Simulation summary

compound & symmetry & system & theory & result \\
\hline
orthorhombic In5N2Sb3 & Imm2, No. 44 & uniaxial strain ∥ [010]: -0.8% & r²SCAN & d_max from N to its first coordination shell 2.235 Å; mean transverse normal strain 0.384 % \\
orthorhombic In2B2NAs3 & Amm2, No. 38 & at a pressure of 3 GPa & r²SCAN & d_max from N to its first coordination shell 1.491 Å; (V − V_0)/V_0 -5.588 % \\
monoclinic N & C2/m, No. 12 & at a pressure of 0.5 GPa & HSE06+D3 & d_max from N to its first coordination shell 1.102 Å; (V − V_0)/V_0 -8.512 % \\
orthorhombic ordered Sc0.2In0.6Al0.2N & Imm2, No. 44 & +1% biaxial strain parallel to (001) & HSE & d_max from N to its first coordination shell 2.159 Å; strain perpendicular to the (001) plane -1.464 % \\
orthorhombic TiVCr2N4 & Pmmm, No. 47 & at a pressure of 2 GPa & r²SCAN & d_max from N to its first coordination shell 2.103 Å; (V − V_0)/V_0 -0.740 % \\
triclinic C28H14Cl2N4 & P-1, No. 2 & +1.5% biaxial strain parallel to (001) & r2SCAN+D3(BJ) & d_max from N to its first coordination shell 1.323 Å; strain perpendicular to the (001) plane -1.429 % \\
triclinic C2H6N10S2 & P-1, No. 2 & at a pressure of 1.5 GPa & r2SCAN+D3(BJ) & d_max from N to its first coordination shell 1.359 Å; (V − V_0)/V_0 -5.947 % \\
triclinic C8H6N2O2S4 & P-1, No. 2 & at a pressure of 3 GPa & HSE06+D3 & d_max from N to its first coordination shell 1.440 Å; (V − V_0)/V_0 -15.23 % \\